## Ca3In2Ge3O12 (space group No. 230)
r2SCANh results
E_f: -2.4 eV per atom

## PmCu3 (space group P63/mmc)
r²SCAN results
superconducting gap variation over the Fermi surface (r2SCAN): 63 %
r2SCAN superconducting coherence length in the clean limit: 247 nm
London magnetic penetration depth of the defect-free crystal: 57 nm
electron–phonon coupling constant times mean square phonon energy in r2SCAN: 79 meV²
logarithmic moment ω_log of the Eliashberg spectral function at the r2SCAN level: 7.9 meV

## BaBe(PO4)F (space group Cc)
r²SCAN results
rigidity modulus: 42 GPa
Young's modulus E: 106 GPa

## SnO2 (tin dioxide) (space group No. 122)
r²SCAN results
E_f: -1.4 eV per atom
lab value: SnO2 (tetragonal, P42/mnm): formation enthalpy = -580.7 kJ/mol (298 K)

## LuMoC2 (space group No. 62)
r²SCAN results
rigidity modulus: 120 GPa
Young's modulus E: 303 GPa

## ZrIrGe (space group No. 62)
r²SCAN results
rms group velocity of electrons at the Fermi energy: 3.06 10⁵ m/s
ωp,a: 2.54 eV
intraband plasma frequency for b-axis polarisation: 2.69 eV
unscreened plasma frequency along c: 3.39 eV

## Hg2Cd2ZnTe5 (space group I-4m2), (118) surface
r2SCAN+rVV10 results
E_surf: 0.4 J/m^2

## CaLaZn10 (space group P6/mmm), (11-21) surface
r²SCAN results
E_surf: 1.1 J/m^2